## rock-salt InSe (Fm-3m, no. 225), uniaxially strained by +2% along [001]
DFT (PBEsol) results
lowest optical phonon at the zone centre (negative if imaginary): 70.56 cm⁻¹